First-principles data

r2SCAN run on MgGeAs2 (space group P3m1) (remark: doubtful: the result may have an error that comes from the set-up or the analysis) finished: average distance from the As site to its first coordination shell = 2.568 Å
PBEsol run on GaBPSb (space group P3m1), +4.5% biaxial strain in the (0001) plane, other dimensions held finished: nearest-neighbor distance averaged over all atoms = 2.197 Å, shortest bond length from B to its first coordination sphere = 2.001 Å, maximum first-shell B–neighbour separation r_max = 2.001 Å